{"compound": "GeSi2N4", "space_group": "Pm", "system": "-2% axial strain in the [010] direction", "method": "optB88-vdW", "computed smallest direct gap [eV]": 4.068}